According to DFT (r2SCAN), YNbN₂ (P6₃/mmc) has a total magnetic moment per atom of 0.00 μ_B/atom. At the DFT (r2SCAN) level, CsGdZnO₃ (Cmcm) (remark: without LO-TO splitting) shows a top zone-centre optical mode of 546 cm⁻¹. According to hybrid DFT (HSE06), CaTi2SnO6 (Amm2) has a ΔEf of -2.82 eV per atom. At the Meep, on r2SCAN level, ZrFe₃Ge₂ (P2₁/m) (gap: HSE06, wavelength: 365, period: 100, width: 30, height: 150) shows a WGP extinction ratio at 365 nm of 28.2 dB and a transmittance of the wire-grid polariser at a wavelength of 365 nm of 65 %.